Simulation summary

crystal	case	theory	remark	result
amorphous HfO2 with 6.7 OH per nm²	reaction O-[C3H9Si]* + LaCp3 → O-La(C5H5)2* + [C3H9Si]C5H5 (LaCp3 = tris(cyclopentadienyl)lanthanum) at a full inhibitor layer of (dimethylamino)trimethylsilane (bound by SiMe3(NMe2) + H* → SiC3H9* + C2H7N; 2.5 per nm²), less one molecule per cell,, 1.19 nm² cell	optB88-vdW//r2SCAN+rVV10	not checked against measurements; a spectator ligand has slipped on or left its metal; one patch of a glass that a learned potential made	TS energy relative to separated reactants 0.92 eV; activation barrier from the adsorbed state 2.44 eV
pristine (100) surface of TiN	reaction Ru(cymene)(chd) → Ru(chd)* + cymene* (Ru(cymene)(chd) = (1,3-cyclohexadiene)(p-cymene)ruthenium) at a full inhibitor layer of aniline (bound by aniline → C6H6N* + ½ H2; 4.5 per nm²), 1.78 nm² supercell	r2SCAN+rVV10	not checked against measurements; a surface atom is drawn up, over an unknown barrier; from a constrained structure, not a true saddle; its electronic state is in doubt	TS energy relative to separated reactants 5.05 eV; activation barrier from the adsorbed state 5.68 eV; ΔE‡ shift of the TS level by the inhibitor (inhibited − uninhibited, best site on each) 5.23 eV
bare Cu(111)	reaction C6H5S* + H2O → PhSH + OH* at a full inhibitor layer of benzenethiol (bound by PhSH → C6H5S* + ½ H2; 5.4 per nm²), 1.48 nm² cell	rev-vdW-DF2//r2SCAN+rVV10	r2SCAN+rVV10 missed its lab check on layers' densities and losses	TS energy relative to separated reactants 0.76 eV; energy of the adsorbed products relative to the separated reactants 0.63 eV; energy of the separated products relative to the separated reactants 0.82 eV; energy of desorption of the volatile product 0.19 eV
bare W(110) surface	reaction HfCp(NMe2)3 → Hf(C5H5)(NMe2)2* + NMe2* (HfCp(NMe2)3 = (cyclopentadienyl)tris(dimethylamido)hafnium) at a full inhibitor layer of 1-octanethiol (bound by OctSH → C8H17S* + ½ H2; 6.1 per nm²), less one molecule per cell,, 1.48 nm² supercell	r2SCAN+rVV10	not checked against measurements; from a constrained structure, not a true saddle; the inhibitors move aside, over an unknown barrier	TS energy relative to separated reactants 8.14 eV; activation barrier from the adsorbed state 8.74 eV; ΔE‡ shift of the TS level by the inhibitor (inhibited − uninhibited, best site on each) 11.11 eV
methylated amorphous SiO₂ as a model for SiOCH, with 2.8 Si–CH₃ nm⁻² and 1.4 OH nm⁻²	reaction O-H* + Ru(tmm)(CO)3 → O-Ru(CO)3(tmm·H)* (Ru(tmm)(CO)3 = tricarbonyl(trimethylenemethane)ruthenium) at a full inhibitor layer of (3-aminopropyl)triethoxysilane (bound by APTES + H* → SiC7H18NO2* + C2H6O; 0.7 per nm²), 1.45 nm² supercell	ωB97M-V//r2SCAN+rVV10	not checked against measurements; one patch of a glass that a learned potential made; the slab may have a lower form	TS energy relative to separated reactants 1.07 eV; activation barrier from the adsorbed state 1.78 eV; ΔE‡ shift of the TS level by the inhibitor (inhibited − uninhibited, best site on each) 0.43 eV; energy of the adsorbed products relative to the separated reactants -0.25 eV
bare Mo(110) surface	reaction [C5H7O2]* + MoO2Br2 → Br* + [C5H7O2]MoO2Br* at a full inhibitor layer of acetylacetone (enol) (bound by Hacac → C5H7O2* + ½ H2; 3.3 per nm²), 1.54 nm² supercell	rev-vdW-DF2//r2SCAN+rVV10	not checked against measurements; from a constrained structure, not a true saddle; the true top may be higher	TS energy relative to separated reactants 0.62 eV
bare Ru(0001)	reaction Ru(tmm)(CO)3 → C7H5O3Ru* + H* (by C-H scission; Ru(tmm)(CO)3 = tricarbonyl(trimethylenemethane)ruthenium) at a full inhibitor layer of FC6H4NH2 (bound by FC6H4NH2 → C6H5NF* + ½ H2; 2.5 per nm²), less one molecule per cell,, 1.57 nm² cell	optB88-vdW//r2SCAN+rVV10	not checked against measurements; the top may be a constrained point on the way into the layer	TS energy relative to separated reactants -0.09 eV; ΔE‡ shift of the TS level by the inhibitor (inhibited − uninhibited, best site on each) 2.63 eV
amorphous Si3N4 with 4.3 NH2 and 4.3 NH per nm²	reaction Mo(CO)6 → MoC6O6(NH2)* (in which the surface's Si-N bond parts, with what it took from the surface in brackets) at a full inhibitor layer of octylphosphonic acid (bound by OctPO3H2 + NH2* → PC8H18O3* + NH3; 4.3 per nm²), less one molecule per cell,, 1.16 nm² cell	r2SCAN+rVV10	not checked against measurements; from a constrained structure, not a true saddle; its edge-sharing tetrahedra may be unusually reactive; one patch of a glass that a learned potential made; the reference layer relaxed to a lower form; the slab has a lower form	TS energy relative to separated reactants 3.87 eV; activation barrier from the adsorbed state 4.36 eV; ΔE‡ shift of the TS level by the inhibitor (inhibited − uninhibited, best site on each) 2.87 eV
amorphous WO₃ with an OH density of 4.1 nm⁻², as a model of native W oxide	reaction O-H* + MoO2Cl2 → O-MoO2Cl* + HCl at a full inhibitor layer of 3-hexyne (bound by hexyne + H* → C6H11*; 2.7 per nm²), less one molecule per cell,, 1.46 nm² supercell	rev-vdW-DF2//r2SCAN+rVV10	not checked against measurements; one patch of a glass that a learned potential made; the top may be a constrained point on the way into the layer	TS energy relative to separated reactants 0.05 eV; activation barrier from the adsorbed state 0.50 eV; ΔE‡ shift of the TS level by the inhibitor (inhibited − uninhibited, best site on each) 0.16 eV